Computed values

Q: What does r²SCAN+D3(BJ) give for W3MoS8 [Imm2] (at 2 GPa)?
A: The distance from W to its farthest first-shell neighbor is 2.399 Å and the (V − V0)/V0 is -3.526 %.

Q: What does r²SCAN give for orthorhombic MoW [Cmm2] (under biaxial strain of +2% in the (001) plane)?
A: The distance from W to its farthest first-shell neighbor is 2.797 Å and the relative change in the (001) interplanar spacing is -1.707 %.

Task: estimate the r²SCAN result for orthorhombic B4CrW3 [Imm2] (+0.75% [100] uniaxial strain).
Answer: distance from W to its farthest first-shell neighbor 2.518 Å and mean transverse normal strain -0.201 %

Task: estimate the r²SCAN result for monoclinic CNNbW [Pm] (under biaxial strain of -0.5% in the (001) plane).
Answer: distance from W to its farthest first-shell neighbor 2.103 Å and relative change in the (001) interplanar spacing 0.384 %

Task: estimate the r²SCAN result for orthorhombic O8V3W [Cmmm].
Answer: distance from W to its farthest first-shell neighbor 1.936 Å

Task: estimate the r²SCAN result for monoclinic Te8W5 [C2/m] (-0.75% [001] uniaxial strain).
Answer: distance from W to its farthest first-shell neighbor 3.039 Å and mean transverse normal strain 0.168 %

Task: estimate the r²SCAN+D3(BJ) result for monoclinic MoNb2Se8W [Pm] (under biaxial strain of +1% in the (001) plane).
Answer: distance from W to its farthest first-shell neighbor 2.553 Å and relative change in the (001) interplanar spacing -0.579 %

Q: What does HSE06 give for monoclinic N3WY [C2/c] (under 5 GPa pressure)?
A: The distance from W to its farthest first-shell neighbor is 1.916 Å and the (V − V0)/V0 is -8.020 %.